First-principles data

single adatom of Mo on Al(111) with one quarter of its top-layer sites taken by Sn / DFT (PBEsol) (remark: not checked against measurements; a lower route may have been missed; the adatom is metastable, as it's lower once it enters or rearranges the surface; the adatom is partly embedded, or the surface buckles under it; the added element's arrangement is assumed) / Ed (hopping, easiest direction): 1.208 eV / exchange diffusion barrier with a surface atom: 0.349 eV
isolated Mg adatom on the 4H SiC(0001) surface in which each top Si atom carries a single H / rev-vdW-DF2 (remark: the same calculation in r2SCAN+rVV10 missed its lab check on barriers; a barrier under about 0.01 eV isn't resolved) / Ed (hopping, easiest direction): 0.007 eV